Simulation summary

| compound | space group | system | theory | surface energy σ [J m⁻²] |
|---|---|---|---|---|
| orthorhombic strontium plumbate | Pnma, No. 62 | (121)-oriented surface | r²SCAN+rVV10 | 1.19 |